Simulation summary

Sn3Si5 (R3m, No. 160), at 4 GPa by rev-vdW-DF2 -> volume per atom 24.6 A^3/atom
CdZn3Hg2S5Se (Cm, No. 8), +3.6% biaxial strain in the (001) plane, other dimensions held by r²SCAN -> frequency of the lowest Γ-point optical mode (negative values denote imaginary frequencies) 18.20 cm^-1
Ti4CoPd (Cmmm) by OFR2 -> electronic DOS in a window of about ±0.2 eV centered on the Fermi energy 0.750 states/eV per atom
Pb3O4 (red lead) (Pbam, No. 55), -1.5% biaxial strain in the (100) plane by r²SCAN -> maximum first-shell bond length around oxygen 2.526 angstrom, (100) out-of-plane strain 0.801 %
Ir2GeSb (Pmc21, No. 26) by PET-OMAD-S (machine-learned potential) (remark: without LO-TO splitting) -> highest optical phonon frequency at Γ 266 cm^-1
ZrTiAg (P4/mmm) by r²SCAN -> electronic DOS in a window of about ±0.2 eV centered on the Fermi energy 0.565 states/eV per atom, Drude plasma energy ħω_p averaged over directions 3.207 eV, basal-plane Drude plasma energy ħω_p 3.078 eV, Drude plasma energy ħω_p along the c axis 3.451 eV, ρ × λ (directional average) 18.97 10⁻¹⁶ Ω m², product of resistivity and electron mean free path in the ab plane 20.29 10⁻¹⁶ Ω m²
Mn2CoGe (F-43m, No. 216), -2% biaxial strain in the (001) plane by HSE06 (remark: doubtful: the run may have ended in a false, metastable or unconverged electronic or spin state) -> frequency of the lowest Γ-point optical mode (negative values denote imaginary frequencies) 147.7 cm^-1
ScSn2 (Cmcm, No. 63) by PET-OMAD-S (machine-learned potential) -> volume per atom 22.7 A^3/atom
α-oxygen (O), at 1.5 GPa by sX-LDA -> highest spin moment of any atom 0.888 Bohr magnetons
TiPtSi (F-43m, No. 216), +1% biaxial strain in the (001) plane by PBEsol -> volume per atom 16.7 A^3/atom
Sc3Co2Ga (P4/mmm, No. 123), -3.6% uniaxial strain along [001], other dimensions held by HSE06 -> computed energy band gap 0.00 eV
BeZn2CdTe4 (P-42m) by PBEsol+U -> ε∞ (isotropic average) 8.449, orientationally averaged refractive index in the long-wavelength limit 2.907